{"formula": "amorphous InGaZnO4", "case": "O atom (bonded to 2 In and 2 Zn; 2.77 Å from the defect) at interstitial H (charge -1; as H on metal; nearest metals In at 1.8 Å, In at 2.0 Å, Ga at 2.7 Å, Zn at 2.7 Å and Zn at 3.0 Å)", "xc": "r²SCAN", "remark": "such values missed their lab check; a learned potential made the glass; usually not the lowest form at this charge; includes a lasting rearrangement of the glass; the sign means little, as η is near 1", "¹⁷O NMR quadrupolar coupling parameter C_Q [MHz]": -3.49, "quadrupolar asymmetry": 1}